DFT results

| Formula | Case | Functional | Remark | Result |
|---|---|---|---|---|
| (0001) slab of AlN in the wurtzite structure between the SrO faces of shorted SrRuO₃(001) electrodes | ferroelectric thickness 8 cation layers, mismatch strain applied to the cubic perovskite SrRuO₃, abrupt junctions, one domain | TASK on r2SCAN+rVV10 geometries | the same calculation in r2SCAN+rVV10 missed its lab check; an electrode reconstructed; carriers spilled into the film in r2SCAN+rVV10, so barriers and fields reflect a pinned band edge, not the interface; includes any change in the interface's bonding | change in electron barrier height on polarisation reversal (pointing away from the electrode minus towards it) 5.47 eV |
| polar orthorhombic ZrO₂(111) thin film (space group Pca2_1) with tungsten (111) top and bottom electrodes shorted together | monodomain film of 6 cation layers, body-centered cubic tungsten strained to match it, abrupt interfaces, cubic fluorite as the nonpolar reference | PBEsol on r2SCAN+rVV10 geometries | the same calculation in r2SCAN+rVV10 missed its lab check; the electrode is strained by up to 7.2%; includes any change in the interface's bonding | change in electron barrier height on polarisation reversal (pointing away from the electrode minus towards it) -0.15 eV |
| short-circuited SrRuO₃/PbTiO₃/SrRuO₃ (001) capacitor with a tetragonal P4mm film and RuO₂-terminated electrodes | t_FE = 13 cation layers, PbO-terminated, cubic perovskite SrRuO₃ strained to the FE lattice, sharp interfaces, single domain | r2SCAN+rVV10 | this method missed its lab check; a band edge is near the Fermi level in r2SCAN+rVV10, so carriers may spill into the film; includes any change in the interface's bonding | change in electron barrier height on polarisation reversal (pointing away from the electrode minus towards it) 1.06 eV; ferroelectric modulation of the electron barrier height after scaling to a thick film (polarisation away from minus towards the electrode) 1.74 eV; effective charge-screening length l_eff 0.084 Å |
| wurtzite GaN(0001) capacitor with Mo-terminated MoN(0001) electrodes under short-circuit boundary conditions | 8 cation planes thick, NiAs-type MoN strained to fit the film, single domain | PBEsol on r2SCAN+rVV10 geometries | the same calculation in r2SCAN+rVV10 missed its lab check; an interface reacted; carriers spilled into the film in r2SCAN+rVV10, so barriers and fields reflect a pinned band edge, not the interface; includes any change in the interface's bonding | change in electron barrier height on polarisation reversal (pointing away from the electrode minus towards it) -0.52 eV |